tetragonal (P42/nmc) Hf0.5Zr0.5O2 with Sr on 3.12% of the cation sites and W on 3.12% of the cation sites, stress-free, one quasi-random Hf15Zr15SrWO64 cell by r2SCAN+rVV10 → effective coordination number of W 4.3, mean bond length of W 1.837 Å, effective coordination number of O 3.2, mean bond length of O 2.128 Å